Sb at the In position (Sb_In) in GaInZnO₄ in R3m, no. 160 (ordered model, charge +2, no free-carrier scattering, 1e20 defects/cm³) was studied in HSE06 (partly with r2SCAN force constants) + T-matrix and Boltzmann transport (remark: the same calculation in r2SCAN missed its lab check on dopants that give free carriers; the defect's scattering is probably a little low; the real, disordered material conducts heat much less well), where its average rate of phonon scattering by defects at 0.5 THz from bond-stiffness changes alone equals 0.015 ns⁻¹, its average rate of phonon scattering by defects at 1 THz from bond-stiffness changes alone equals 0.22 ns⁻¹, its average rate of phonon scattering by defects at 1.5 THz from bond-stiffness changes alone equals 1.0 ns⁻¹ and its average rate of phonon scattering by defects at 2 THz from bond-stiffness changes alone equals 3.3 ns⁻¹.

Rh at the Ga position (Rh_Ga) in monoclinic Ga₂O₃ (octahedral Ga site, neutral, 1e20 defects/cm³) was studied in HSE06 (partly with r2SCAN force constants) + T-matrix and Boltzmann transport (remark: the same calculation in r2SCAN missed its lab check; the longest shear waves are probably too slow), where its average rate of phonon scattering by defects at 1 THz from bond-stiffness changes alone equals 0.095 ns⁻¹.